DFT results

crystal & symmetry & case & functional & remark & result \\
\hline
LiSrP & P-6m2 & (11-20) surface, 6.4 Å film & r2SCAN+D4+SOC & - & ionization potential (IP) 3.25 eV \\
HgZn3S4 & P3m1 & (11-20) surface, 9.6 Å film & r2SCAN & - & electron affinity 4.05 eV \\
Ag$_3$PTe$_4$ & #31 & - & HISS & - & theoretical lowest direct bandgap 1.086 eV \\
Mg$_3$Zr$_4$ & #176 & (0001) surface plane, 5.0 Å thick film & PBEsol & - & D(E) averaged from about 0.2 eV below to about 0.2 eV above E$_F$ 1.162 states/eV per atom \\
TaMo$_4$S$_{10}$ & #8 & Vac$_\text{S}^{0}$ (site 5 of 10), 30-atom supercell & r2SCAN+D3(BJ) & - & mean radial shift ⟨Δr⟩ of the defect's first neighbours (negative if inward) 0.046 angstrom; maximum host-atom displacement Δr$_{max}$ 0.109 angstrom \\
Sc5As2Se2 & Cmce & Y substituting for Sc (next to 4 As and 2 Se), 1 in 20 & PBEsol & - & D(E) averaged from about 0.4 eV below to about 0.4 eV above E$_F$ 0.733 states/eV per atom \\
PtS & #131 & P$_\text{S}$, 1-in-16 doping, with +1.5% equibiaxial strain parallel to (001) & vdW-DF-C09 & doubtful: it includes the strain energy of another functional's geometry & energy of substitution 0.84 eV \\
Y$_6$Zn$_5$Al & #65 & Al$_\text{Y}^{0}$ (next to 1 Al and 7 Zn), 36-atom supercell & PBEsol & - & D(E) averaged from about 0.4 eV below to about 0.4 eV above E$_F$ 0.769 states/eV per atom \\